First-principles data

[GGA-PBEsol] CuAu-I-type PtMn, Mg incorporated on the Mn sublattice, 1 in 16: density of states within about 0.4 eV of the Fermi energy = 0.614 states/eV per atom, spin polarization around the Fermi energy = 6.25 %, net μ_spin per cell = 4.035 μ_B, highest spin moment of any atom = 3.568 μ_B
[r²SCAN] YSc2N3 [Pmmn, No. 59], Hf incorporated on the Sc sublattice (site 1 of 2), 1 in 8: cell length a = 3.257 Å, unit-cell parameter b = 4.663 Å, lattice constant c = 9.845 Å, average distance from the dopant site to its 6 nearest neighbors = 2.245 Å, relative variation of the volume per atom = -0.214 %